{"compound": "MgZn7Se8", "space_group": "C2", "method": "G₀W₀@r²SCAN, before the exciton", "theoretical band gap by G0W0, before the exciton [eV]": 2.90}
{"compound": "Bi3SbO7", "space_group": "P-1", "method": "G₀W₀@r²SCAN, before the exciton", "theoretical band gap by G0W0, before the exciton [eV]": 3.85}